Calculations on the etch step ClF3(g) → Cl (on 2 O) + 3 F (each on 1 Ti) (ClF3 breaking its Cl-F bond) on bare (001) face of tetragonal-phase SrTiO<sub>3</sub>, terminated by a TiO<sub>2</sub> plane (in-plane supercell area: 1.21 nm2) with r2SCAN+rVV10 yield a Bader charge of the reacting Ti atom at the transition state of 2.34 e, a Bader charge of the reacting O atom at the transition state of -0.97 e, a Bader charge of the reacting Cl atom at the transition state of 1.10 e and a Bader charge of the reacting F atom at the transition state of -0.65 e.
With HSE06, we obtain for an Al atom (bonded to 4 O at 1.73 to 1.82 Å; 4.1 Å from the defect's centre; 4.6 Å into the amorphous Al2O3 from the interface at the Ga face (0001) of GaN) at interstitial H (charge -1; 3.3 Å into the amorphous Al2O3 from the interface at the Ga face (0001) of GaN) in a stack of GaN(0001) with an overlayer of Al<sub>2</sub>O<sub>3</sub> (remark: one small model of the interface; the glass has partly ordered; includes a wider rearrangement of the stack) an IAO atomic charge of aluminum in the electronic ground state of 1.36 e.
Calculations on substitutional W on the Ni site at the 1/2⟨110⟩ edge dislocation in Ni (Fm-3m, no. 225) (b = 1/2⟨110⟩, line direction ⟨112⟩, slip plane (111), defect spacing of 8.7 Å along the line) with RPBE (remark: the same calculation in r2SCAN missed its lab check) yield an E<sub>b</sub> to the dislocation, positive if attractive of 0.28 eV.
Calculations on In_B at the B core of the 30° Shockley partial dislocation in BP (F-43m, no. 216) (Burgers vector 1/6⟨112⟩, line along ⟨110⟩, glide plane (111), core structure: glide set, with its core atoms paired along the line, one defect per 12.8 Å of line) with r2SCAN (remark: this method missed its lab check in Si) yield a defect–dislocation binding energy at E<sub>F</sub> = E<sub>V</sub> + 0.15 eV, positive for attraction of 1.27 eV and a defect–dislocation binding energy at E<sub>F</sub> = E<sub>V</sub> + 1.15 eV, positive for attraction of 1.27 eV.
With HSE06, we obtain for the Al<sub>Hf</sub>–Ta<sub>Hf</sub> center in monoclinic HfO<sub>2</sub> (P2<sub>1</sub>/c, no. 14) (charge +1, spin 1/2, about C1 symmetry, nucleus: O with 3 Hf at 2.03 to 2.16 Å, 2.94 Å from the atom with the most spin) (remark: a lower, rearranged state exists) an isotropic hyperfine interaction with the oxygen-17 nucleus of -3.51 MHz, an A<sub>dip</sub>(¹⁷O) (A∥ = A<sub>iso</sub> + 2A_dip) of -3.99 MHz, a ¹⁷O quadrupolar coupling constant C<sub>Q</sub> of -0.97 MHz, an EFG asymmetry parameter η of 0.58, a net spin within the atom's Voronoi cell of 0.021 electrons and an atomic s spin population ρ<sub>s</sub> (PAW sphere) of 0.001 electrons.
Calculations on the Be<sub>i</sub> defect in GaN (charge +2, atom: Ga with 4 N at 1.87 to 2.03 Å and 1 Be at 2.26 Å, 2.3 Å from the defect) with r2SCAN ΔSCF (remark: such values missed their lab check, which had only other elements) yield a change in gallium 2p binding energy from its perfect-crystal value of 1.28 eV, an initial-state contribution to the Ga 2p core-level shift relative to the perfect crystal of 1.35 eV and a final-state relaxation contribution to the Ga 2p BE shift from the perfect-lattice value of -0.07 eV.
With harmonic transition-state theory on rev-vdW-DF2, we obtain for the bond-breaking step Ir(CH<sub>2</sub>CHCH<sub>2</sub>)<sub>3</sub>* → Ir(CH<sub>2</sub>CHCH<sub>2</sub>)<sub>2</sub>(CH<sub>2</sub>CHCH)* + hydrogen adatom on iridium (211) with a preadsorbed CO density of 7.7 nm⁻² (periodic surface cell of 1.82 square nanometres) (remark: this method missed its lab check on clean surfaces' barriers; any barrier to entering the layer is left out; may be too fast, as any rise to the separated fragments isn't counted) a log₁₀ of the reaction probability per gas-surface collision at 300 °C, without blocking by the layer of 0.0.
Calculations on AlMe2(OiPr) adsorbed on Ge(100)-(2×1), with one OH and one H on each dimer, and every OH on the same side of the row (coverage 0.78 × 10¹⁴ cm⁻², molecular state) with r2SCAN+rVV10 (remark: not checked against measurements; counts from the monomer, though the vapour can be largely dimers) yield a ΔE<sub>ads</sub> (negative means binding) of -1.94 eV.
Calculations on the Pd<sub>Ga</sub> defect in GaP (charge 0, spin 3/2, about Td symmetry, nucleus: P with 4 Ga at 2.36 to 2.37 Å, 5.94 Å from the atom with the most spin, mean of 12 alike) with HSE06 (remark: the ground state is unsure) yield a net spin within the atom's Voronoi cell of 0.030 electrons, an atomic s spin population ρ<sub>s</sub> (PAW sphere) of 0.003 electrons and a p contribution to the site's PAW-sphere spin magnetisation of 0.018 electrons.
Calculations on an Al atom (bonded to 2 O at 1.77 to 1.94 Å, 1 C at 1.98 Å and 1 Al at 2.62 Å; 1.5 Å from the defect's centre; 1.2 Å into the amorphous Al2O3 from the interface at the C face (000-1) of 4H-SiC) at an O vacancy (charge 0; 1.8 Å into the amorphous Al2O3 from the interface at the C face (000-1) of 4H-SiC) in a stack of Al<sub>2</sub>O<sub>3</sub> on a 4H-SiC(0001) substrate with r2SCAN ΔSCF on HSE06 geometries (remark: atoms' shifts narrowly missed their lab check; one small model of the interface; the frozen core made Al's shifts 12% off in test molecules) yield a change in the same atom's Al 2p binding energy on introducing the defect of -0.65 eV.
Calculations on an O atom (neighbours Ga at 1.81 Å (which has 4 O), Ga at 1.81 Å (4 O); 2.63 Å from the defect) at an O vacancy with one H 3.4 Å away (charge +1; as H on metal; the missing O was bonded to 2 Ga and 1 Zn; the metals nearest to the vacant site are Ga at 1.7 Å, Ga at 2.0 Å, Zn at 2.1 Å, Ga at 3.3 Å and Zn at 3.4 Å) in amorphous Ga-Zn-O with Ga:Zn = 2:1 with r2SCAN ΔSCF (remark: not checked against measurements; a learned potential made the glass; without the cell's charged background, about 0.2 eV higher per unit of positive charge) yield an oxygen 1s core-level binding energy minus its mean value in the film without defects of -0.73 eV.
Calculations on the Ti<sub>Hf</sub> defect in HfO<sub>4</sub>Zr (Pc, no. 7) (total magnetization (μB): 1 for q = -1, 2 for q = -2) with DD-r2SCAN yield a configuration coordinate displacement ΔQ for the -1/-2 transition of 1.44 amu^½ Å and a largest single-atom relaxation between charge states -1 and -2 of 0.16 Å.
With r2SCAN+rVV10, we obtain for the reaction Si-O + HCl → Si-Cl + H-O of one molecule with one Si-O bond in MgSiO<sub>3</sub> glass (scission of one typical 1.62 Å bond, first shell of attacked Si: 4 O, of departing O: 1 Si + 2 Mg, O-centered angles involving this bond 97° and 129°) (remark: this method missed its lab check on reaction energies; a learned potential made the glass; other bonds change too; the search is unsure in glasses with a metal; the molecule splits at another bond first) an E(product) − E(empty glass) − E(free molecule) of 2.24 eV.
Calculations on tetragonal (P42/nmc) HfO2 with Y on 6.25% of the cation sites and compensating vacancies on 1.56% of the O sites (clamped to the polar phase's (111) plane at -3% biaxial strain, in its own lowest orientation, one quasi-random Hf30Y2O63 cell) with HSE06 on r2SCAN+rVV10 geometries (remark: not checked against measurements; the tetragonal cell is distorted, and is tetragonal only on average) yield a calculated band gap (counting any defect levels) of 5.5 eV.
Calculations on a parallel-stacked WSi<sub>2</sub>N<sub>4</sub> bilayer on the sliding path from AbBcBbA BcCaCcB to AbBcBbA CaAbAaC stacking (biaxial strain of +2%, stacking sequence read from the bottom up, capital letters denote anions) with LDA (remark: not checked against measurements) yield a monolayer (1L) 2D stiffness C11 of 512.2 N/m and a monolayer (1L) 2D stiffness C12 of 132.6 N/m.
Calculations on an unsupported 1.19-nm-thick nanosheet with (0001) faces, made of Co (P6<sub>3</sub>/mmc, no. 194) (slab of 6 atomic layers, ordered F adlayer (9.6 atoms/nm²) on the top surface, 300 K, transport along [11-20]) with r2SCAN on rescaled PBEsol geometries (remark: not checked against measurements) yield a ballistic Landauer conductance per unit width at μ − E<sub>F</sub> = -0.2 eV of 12.9 G₀/nm, a ballistic Landauer conductance per unit width at μ − E<sub>F</sub> = -0.1 eV of 12.6 G₀/nm, a ballistic Landauer conductance per unit width at μ − E<sub>F</sub> = +0.1 eV of 13.3 G₀/nm and a ballistic Landauer conductance per unit width at μ − E<sub>F</sub> = +0.2 eV of 13.9 G₀/nm.